Computed values

[r2SCAN+rVV10] Zn-Ge codoped zincblende GaN with 12.5% and 12.5% of the cations replaced, respectively, zero stress, one Ga36Zn6Ge6N48 special quasirandom structure (SQS): Ga effective coordination number = 4.0, mean bond length around Ga = 1.941 Å, Ge effective coordination number = 3.9, mean bond length around Ge = 1.875 Å, Zn effective coordination number = 4.0, mean bond length around Zn = 2.013 Å
[r2SCAN+rVV10] polar orthorhombic (Pca21) ZrO2 with Ga on 6.25% of the cation sites and compensating vacancies on 1.56% of the O sites, clamped to the polar phase's (001) plane at +1% biaxial strain, in its own lowest orientation, one quasi-random Zr30Ga2O63 cell: Ga effective coordination number = 4.9, mean bond length around Ga = 1.958 Å, Zr effective coordination number = 6.5, mean bond length around Zr = 2.141 Å, O effective coordination number = 3.3, mean bond length around O = 2.129 Å
[r2SCAN+rVV10] layered hexagonal (held flat) GaN with Zn on 12.5% of the cation sites and Sn on 12.5% of the cation sites, stress-free, one quasi-random Ga36Zn6Sn6N48 cell: Ga effective coordination number = 3.5, mean bond length around Ga = 1.940 Å, Sn effective coordination number = 4.4, mean bond length around Sn = 2.082 Å, Zn effective coordination number = 3.4, mean bond length around Zn = 2.006 Å